amorphous In-Ga-Zn oxide (In:Ga:Zn = 1:3:6), O atom (neighbours Zn at 1.87 Å (which has 4 O), Zn at 1.97 Å (4 O), Zn at 2.03 Å (4 O), In at 2.23 Å (5 O); 3.72 Å from the defect) at an O vacancy (charge +2; the missing O was bonded to 1 In and 3 Zn; nearest metals Zn at 2.0 Å, Zn at 2.0 Å, In at 2.4 Å, Zn at 2.5 Å and Zn at 2.9 Å) by r2SCAN ΔSCF (remark: not checked against measurements; a learned potential made the glass; without the cell's charged background, about 0.2 eV higher per unit of positive charge) → O 1s XPS binding energy shift vs. the mean over O atoms in the defect-free film 0.09 eV